DFT results

GGA-PBEsol run on diplatinum silicide [#194], at 8 gigapascals finished: density of states within about 0.2 eV of the Fermi level = 0.445 states/eV per atom